DFT results

With DFT-r2SCAN, we obtain for AsMnPd₅ (P4/mmm) ((001) plane strained biaxially by -1%) (remark: not the ground state) an average DOS within approximately ±0.4 eV of the Fermi level of 0.347 states/eV per atom and a largest atomic spin magnetic moment of 4.215 μB.

Calculations on CoNi2Cu3Al6 (Pm) (+3% biaxial strain in the (001) plane) with DFT-PBEsol yield an average DOS within approximately ±0.4 eV of the Fermi level of 0.337 states/eV per atom, a largest atomic spin magnetic moment of 0.000 μB, a strain energy of 14.48 meV atom⁻¹ and an average of the two in-plane principal stresses (tension taken as positive) of 6.298 GPa.

Calculations on HfZr2VTe8 (P2/m) with optB88-vdW yield an average DOS within approximately ±0.4 eV of the Fermi level of 0.467 states/eV per atom, a spin polarisation near the Fermi level of 42.04 % and a largest atomic spin magnetic moment of 1.570 μB.

With DFT-PBEsol, we obtain for Co3Au3Sn2 (Pm) an average DOS within approximately ±0.4 eV of the Fermi level of 1.004 states/eV per atom and a largest atomic spin magnetic moment of 1.153 μB.

With OFR2, we obtain for Hf4PtSe6Te4 (P3m1) an average DOS within approximately ±0.4 eV of the Fermi level of 0.187 states/eV per atom.

With DFT-r2SCAN, we obtain for AlNb₂Ru₄Ti (R3̄m) (R3̄m ordering, 50% unlike pairs) an average DOS within approximately ±0.4 eV of the Fermi level of 0.494 states/eV per atom and a ΔE relative to the R3̄m ordered structure (100% unlike pairs) of 15.30 meV atom⁻¹.

With HLE17, we obtain for Ni₂NpSi₂ (I4/mmm) an average DOS within approximately ±0.4 eV of the Fermi level of 1.057 states/eV per atom and a largest atomic spin magnetic moment of 4.214 μB.

Calculations on NbSe₃TeZr (Pm) ((001) plane strained biaxially by -3%) with DFT-r2SCAN yield an average DOS within approximately ±0.4 eV of the Fermi level of 0.459 states/eV per atom.

Calculations on MgNiPdSi₂Sr (P2₁/m) with DFT-HSE06 yield an average DOS within approximately ±0.4 eV of the Fermi level of 0.330 states/eV per atom.

Calculations on NbS₈Ta₂Ti (P2/m) (+5.4% [100]/[001] shear strain) with HISS yield an average DOS within approximately ±0.4 eV of the Fermi level of 0.362 states/eV per atom.

Calculations on In₃Pd₄ (R3̄) (+0.75% uniaxial strain parallel to [11̄00]) with DFT-r2SCAN yield an average DOS within approximately ±0.4 eV of the Fermi level of 0.345 states/eV per atom, a strain energy of 0.196 meV atom⁻¹ and a uniaxial stress (tension positive) of 0.509 GPa.

Calculations on CoLi₃Ni₁₂ (P4/mmm) with PBEsol+SOC yield an average DOS within approximately ±0.4 eV of the Fermi level of 1.267 states/eV per atom, a largest atomic spin magnetic moment of 1.699 μB and a largest magnitude of the atomic orbital moment μ_L of 0.071 μB.

With mBEEF, we obtain for CaNb₃O₉Pb₂ (P3̄m1) an average DOS within approximately ±0.4 eV of the Fermi level of 0.350 states/eV per atom.

Calculations on S₃Se₃Sn₄Zn₂ (C2/m) (pressure: 1.5 GPa) with DFT-PBEsol yield an average DOS within approximately ±0.4 eV of the Fermi level of 0.172 states/eV per atom.

Calculations on Ga7N3As4 (R3m) (at 16 GPa) with DFT-PBEsol yield an average DOS within approximately ±0.4 eV of the Fermi level of 0.115 states/eV per atom.

Calculations on Au₇Ni₂SbSn₂ (P3̄m1) with DFT-PBEsol yield an average DOS within approximately ±0.4 eV of the Fermi level of 0.551 states/eV per atom.

Calculations on Cd3Ag2Zn (Cmmm) with OFR2 yield an average DOS within approximately ±0.4 eV of the Fermi level of 0.255 states/eV per atom.

Calculations on Al₆ScY₂Zn₆ (Fmmm) with r2SCAN+rVV10 yield an average DOS within approximately ±0.4 eV of the Fermi level of 0.259 states/eV per atom.

Calculations on OTi₃ (R32) (keeping the Zr₃O lattice) with DFT-PBEsol yield an average DOS within approximately ±0.4 eV of the Fermi level of 1.052 states/eV per atom.

Calculations on C₂₀H₂₀AsF₆O₄S₁₂ (P1̄) (pressure: 2 GPa) with OFR2 yield an average DOS within approximately ±0.4 eV of the Fermi level of 0.069 states/eV per atom.

Calculations on C₄N₅Se₃ (P1̄) with MS1 (remark: doubtful: the average over energy may be far from the value at the Fermi level itself, and can even change the other way) yield an average DOS within approximately ±0.4 eV of the Fermi level of 0.186 states/eV per atom.

Calculations on Co₄Cu₃Ni₅ (Pmm2) with DFT (LDA) yield an average DOS within approximately ±0.4 eV of the Fermi level of 1.380 states/eV per atom, a spin polarisation near the Fermi level of -57.66 % and a largest atomic spin magnetic moment of 1.636 μB.

With mBEEF, we obtain for C₄Mo₂NbSi (P3m1) (P3m1 ordering, 20% unlike pairs) an average DOS within approximately ±0.4 eV of the Fermi level of 0.465 states/eV per atom.

Calculations on Sc5Ge3 (P63/mcm) (+0.8% uniaxial strain along [1-100]) with DFT-HSE06 yield an average DOS within approximately ±0.4 eV of the Fermi level of 0.422 states/eV per atom, a strain energy of 0.793 meV atom⁻¹ and a uniaxial stress (tension positive) of 1.575 GPa.

Calculations on SSe₃TaW (P3̄m1) (pressure: 4 GPa) with r2SCAN+D3(BJ) yield an average DOS within approximately ±0.4 eV of the Fermi level of 0.317 states/eV per atom.

With DFT-r2SCAN, we obtain for HfTiPt9In (I4/mmm) (at 4 GPa) an average DOS within approximately ±0.4 eV of the Fermi level of 0.383 states/eV per atom.

Calculations on Se₆SnTe₂Zr₃ (P3m1) (pressure: 4.5 GPa) with optB88-vdW yield an average DOS within approximately ±0.4 eV of the Fermi level of 0.258 states/eV per atom.

With DFT-HSE06, we obtain for Pt₅V₃ (P2/m) (keeping the Mn₃Pt₅ lattice) an average DOS within approximately ±0.4 eV of the Fermi level of 0.780 states/eV per atom.

With DFT-r2SCAN, we obtain for HfRuTa₆ (Fmmm) an average DOS within approximately ±0.4 eV of the Fermi level of 0.966 states/eV per atom.

Calculations on CaMgO₁₀W₄ (Amm2) with r2SCAN+rVV10 yield an average DOS within approximately ±0.4 eV of the Fermi level of 0.438 states/eV per atom.

With DFT-PBEsol, we obtain for MnPd₉Ta₂ (P4/mmm) an average DOS within approximately ±0.4 eV of the Fermi level of 0.544 states/eV per atom, a spin polarisation near the Fermi level of 1.46 %, a Voigt–Reuss–Hill shear modulus of 96.21 GPa, a Young's modulus E in the Hill approximation of 250.6 GPa, an elastic tensor component C11 of 306.7 GPa and an elastic tensor component C12 of 169.9 GPa.

Calculations on HgPbTe₂ (C2/m) ((010) plane strained biaxially by -0.8%) with DFT-PBEsol yield an average DOS within approximately ±0.4 eV of the Fermi level of 0.334 states/eV per atom, a strain energy of 0.838 meV atom⁻¹ and an average of the two in-plane principal stresses (tension taken as positive) of -0.500 GPa.